DFT results

substitutional vanadium at the Mo site with an adjacent H adatom in free-standing monolayer 2H-MoSe2 / rev-vdW-DF2 (remark: the same atoms are lower as another defect; a lower bound, as the guest's own compounds aren't counted; not checked against measurements) / E_form (neutral, Mo-rich, V ref. bcc V, H ref. H2 gas): 0.72 eV / E_form (neutral, Se-rich, V ref. bcc V, H ref. H2 gas): -1.13 eV
C atom at an interstitial site inside a suspended 2H-MoS2 monolayer / r2SCAN+rVV10 (remark: the same atoms are lower as another defect; not checked against measurements) / formation energy when neutral (from graphite): 4.95 eV
interstitial Co inside the layer in free-standing monolayer 2H-MoTe2 / HSE06 (remark: a hybrid suits the metal reservoir poorly; not checked against measurements) / formation energy of the neutral defect relative to hcp Co: 1.44 eV
Nb_W-V_Se defect pair in a free-standing 2H-WSe2 monolayer / rev-vdW-DF2 (remark: a carrier spreads over the cell; not checked against measurements) / formation energy when neutral (from bcc Nb, bcc W and solid Se): 1.84 eV
an adatom of Sn on free-standing monolayer h-BN / HSE06 (remark: not checked against measurements) / neutral defect formation energy (α-tin reference): 2.92 eV
substitutional Ga on the In site in freestanding InSe monolayer / HSE06 (remark: a lower bound, as the guest's own compounds aren't counted; not checked against measurements) / E^f[D^0] at the In-rich limit, with solid Ga as the Ga reservoir: -0.04 eV / E^f[D^0] at the Se-rich limit, with solid Ga as the Ga reservoir: -1.33 eV
monolayer puckered SnSe (free-standing) containing P_Se / HSE06 (remark: depends on the cell's size; a lower bound, as the guest's own compounds aren't counted; not checked against measurements) / E_form (neutral), Sn-rich, P from black P: 1.06 eV / E_form (neutral), Se-rich, P from black P: 1.84 eV
F on S's site in free-standing monolayer 1T-SnS2 / r2SCAN+rVV10 (remark: depends on the cell's size; a carrier spreads over the cell; not checked against measurements) / neutral formation energy from F2 gas and α-S: -2.02 eV
interstitial tungsten embedded within a suspended 2H-phase WS2 monolayer subjected to 2% equibiaxial compression / rev-vdW-DF2 (remark: the same atoms are lower as another defect; not checked against measurements) / neutral-state formation energy with body-centred cubic tungsten as the reference phase: 6.09 eV / formation energy at q = 0 under tungsten-rich conditions: 6.09 eV / formation energy at q = 0 under sulfur-rich conditions: 8.54 eV
free-standing single layer of 1T-PtSe2 with one adsorbed copper atom / r2SCAN+rVV10 (remark: not checked against measurements) / formation enthalpy of the neutral defect with respect to fcc Cu: 1.90 eV
Re_Hf defect in a free-standing 1T-HfS2 monolayer / rev-vdW-DF2 (remark: not checked against measurements) / formation energy when neutral (from hcp Re and hcp Hf): 4.77 eV
substrate-free 1L-SnO with one adsorbed Au atom / HSE06 (remark: not checked against measurements) / formation enthalpy of the neutral defect with respect to fcc Au: 1.60 eV